Q: What does DFT-r2SCAN give for an O atom (bonded to 1 Ga and 2 Zn; 3.60 Å from the defect) at interstitial H (charge -1; as H on metal; nearest metals Zn at 1.7 Å, Zn at 1.7 Å, Zn at 2.2 Å, Zn at 2.8 Å and Zn at 3.4 Å) in amorphous gallium zinc oxide with an atomic Ga:Zn ratio of 1:5 (remark: not checked against measurements; a learned potential made the glass; usually not the lowest form at this charge; without the cell's charged background, about 0.2 eV higher per unit of positive charge; with the core hole its sign may differ)?
A: The O 1s binding energy shift without final-state effects, relative to the O average in the defect-free film is -0.48 eV and the change in the atom's initial-state O 1s binding energy on introducing the defect is -0.18 eV.

Q: What does DFT-r2SCAN give for an O atom (bonded to 1 In and 3 Zn; 2.91 Å from the defect) at interstitial H (charge -1; as a hydroxyl; nearest metals Zn at 2.4 Å, Zn at 2.5 Å, Zn at 2.7 Å, Zn at 2.8 Å and Zn at 2.8 Å) in amorphous indium zinc oxide with an atomic In:Zn ratio of 1:5 (remark: not checked against measurements; a learned potential made the glass; it may ionize in a larger cell; metals trap two of the electrons, and in HSE06 such forms are almost never as stable as charge +1; without the cell's charged background, about 0.2 eV higher per unit of positive charge; with the core hole its sign may differ)?
A: The O 1s binding energy shift without final-state effects, relative to the O average in the defect-free film is -0.10 eV and the change in the atom's initial-state O 1s binding energy on introducing the defect is -0.07 eV.